{"compound": "Ir3Te4", "space_group": "R-3m, #166", "method": "r2SCAN+rVV10", "D_calc [g/cm³]": 11.05, "average nearest-neighbor distance ⟨d_NN⟩ [angstrom]": 2.631, "lattice constant a [angstrom]": 3.974, "unit cell dimension c [angstrom]": 35.83, "average distance from the Ir site to its 6 nearest neighbors [angstrom]": 2.626}
{"compound": "NaAg3HfO4", "space_group": "P-43m, #215", "method": "DFT-PBEsol", "D_calc [g/cm³]": 5.627, "average nearest-neighbor distance ⟨d_NN⟩ [angstrom]": 2.195, "lattice constant a [angstrom]": 5.581, "average distance from the O site to its 5 nearest neighbors [angstrom]": 2.353}
{"compound": "NbMo", "space_group": "Pm-3m, #221", "system": "-2% strain applied along the [110] axis", "method": "DFT-PBEsol", "D_calc [g/cm³]": 9.699, "average nearest-neighbor distance ⟨d_NN⟩ [angstrom]": 2.731, "smallest first-neighbour distance of niobium [angstrom]": 2.731, "longest center-to-vertex distance in the Nb coordination polyhedron [angstrom]": 2.788, "average transverse strain [%]": 0.722}
{"compound": "Ni5SnS2", "space_group": "I4/mmm, #139", "method": "r2SCAN+rVV10", "D_calc [g/cm³]": 6.947, "average nearest-neighbor distance ⟨d_NN⟩ [angstrom]": 2.280, "lattice constant a [angstrom]": 3.640, "unit cell dimension c [angstrom]": 17.18, "average distance from the Sn site to its 12 nearest neighbors [angstrom]": 2.606}